{"formula": "LiNiPaSe3", "sg": "No. 11", "xc": "r²SCAN shifted to the HSE06 gap", "refractive index at 589 nm (along b)": 3.34, "refractive index at 589 nm (at 38° from a)": 2.86, "refractive index at 589 nm (at 30° from c)": 4.35}